Computed values

crystal; symmetry; method; shear modulus [GPa]; Young's modulus [GPa]
SbAs; Pmna; r2SCAN+rVV10; 14; 35
MnNiP; P-62m; DFT-r2SCAN; 85; 214
cubic double perovskite BiBa2SbO6; -; DFT-r2SCAN; 65; 169
Sr2ZnGe; P21/m; DFT-r2SCAN; 24; 59